DFT results

RuLiO3 in Pmmm (on the lattice of RuAgO3) was studied in PBEsol+DMFT, where its computed bandgap equals 0.00 eV.

PdCu3 in Pmm2 was studied in AM05, where its computed bandgap equals 0.00 eV. Experimentally, PdCu3 (Fm-3m) has a band gap of 0 eV (a metal, no gap).